Formula & System & Functional & Remark & Shortest Zn-Ir distance [Å] & Bader charge of the Zn solute [e] & Expansion normal to the boundary, relative to the clean one [Å] \\
\hline
Zn solute at the Σ9 (114)[1$\bar{1}$0] STGB in fcc Ir & substituting for Ir, 0.8 solute atoms per nm² & r2SCAN & a lower structure may exist & 2.55 & 0.64 & -0.01 \\